Within HSE06, VS (space group P63/mmc) is found to have a thermal-conductivity-weighted median phonon mean free path at 300 K from HSE06 BTE calculations of 61.8 nm and a 4-phonon scattering normalised by total scattering for heat-transporting modes at 300 K (phonon Boltzmann equation, HSE06 hybrid DFT) of 6.0 %.